DFT results

According to MACE-MPA-0 (machine-learned potential), tetragonal CuO (P4$_2$/mmc, No. 131) has an elastic stiffness constant C$_{44}$ of 15.38 GPa.
At the DFT (PBEsol) level, trigonal TiSi$_3$O$_8$ (P3m1, No. 156) (uniaxial [1-100] strain of -1.2%) shows a V/N of 18.7 Å^3/atom.
At the PET-OMat-S (machine-learned potential) level, orthorhombic Hf$_2$TiO$_6$ (C222, No. 21) (+3.6% shear, axes [100] and [010]) shows an E$_{strain}$ of 1.576 meV atom⁻¹ and a shear stress σ$_s$ of 0.600 GPa.
At the DFT (PBEsol) level, Cu3Ti-type SnCu$_3$ (uniaxial [001] strain of -1%) shows an electronic DOS in a window of about ±0.2 eV centered on the Fermi energy of 0.266 states/eV per atom, an E$_{strain}$ of 0.458 meV atom⁻¹ and a uniaxial stress (+ tensile, − compressive) of -0.974 GPa.
At the DFT (PBE) level, orthorhombic ordered Sn$_{0.5}$Si$_{0.5}$O$_2$ (Cmmm, No. 65) ((001) biaxial strain, ε = +1.6%) shows an E$_{strain}$ of 5.579 meV atom⁻¹ and a half-trace of the in-plane stress tensor (compression negative) of 5.661 GPa.
According to DFT-LDA, TiSiTe2 (Pmm2) (remark: without LO-TO splitting) has a highest phonon wavenumber at q = 0 (without LO–TO splitting) of 275 cm^-1.
At the DFT-LDA level, orthorhombic NbAlO$_4$ (Cmmm, No. 65) shows a V/N of 10.1 Å^3/atom.
At the AM05 level, monoclinic ZnSiO$_3$ (C2/m, No. 12) (uniaxial [010] strain of -1.5%) shows an electron effective mass m* of 0.34 m_0.